Simulation summary

Formula, Symmetry, Case, Theory, Strain energy [meV atom⁻¹], Mean in-plane stress σ_∥ (positive = tensile) [GPa]
LiCa3MgB3N6, R-3m, +3.6% biaxial strain in the (0001) plane, r2SCAN meta-GGA, 19.90, 6.968
In7N2P3As2, Cm, -1.5% biaxial strain in the (010) plane, GGA-PBEsol, 4.574, -2.104